First-principles data

compound; system; method; remark; fraction of the conduction band edge state on tin [%]; conduction band edge spin splitting (minority minus majority) [eV]
InAlP₂ (P-4m2) doped with tin to 6.8×10²⁰ cm⁻³ (6.25% of the indium sites); ordered alloy supercell, periodic charge-neutral doping, pristine r2SCAN lattice constants, SOC not included; TASK on r2SCAN geometries; "not checked against measurements; its carriers are neither clearly free nor bound"; 6.3; 0.031